Calculated properties

r2SCAN+rVV10 gives the (152) surface of InGaGeAs2 (space group Imm2) a surface energy γ of 0.8 J/m^2.
DFT (r2SCAN) predicts that Al6Ca6Ga6Hf6La6O48SbSc (-111) (space group P1) (remark: may be polar) has a surface energy γ of 1.4 J/m^2.